Calculated properties

At the DFT-PBEsol level, the band of the C-O stretch of O bonded to C and Hf (mixed with the rock of CH3 bonded to C; the lower in wavenumber of 2 such; 2 modes per cell) at the reacting site after the step O-H* + Hf(OiPr)4 → O-Hf(OiPr)3* + iPrOH on α-cristobalite SiO2(101) with a single-silanol density of 4.9 nm⁻² (cell area 1.6 nm²) (remark: not checked against measurements; another conformer than in r2SCAN+rVV10; the product may have lower forms; rough, from few k-points) shows an infrared intensity (per cell, summed over both in-plane directions) of 170 km/mol.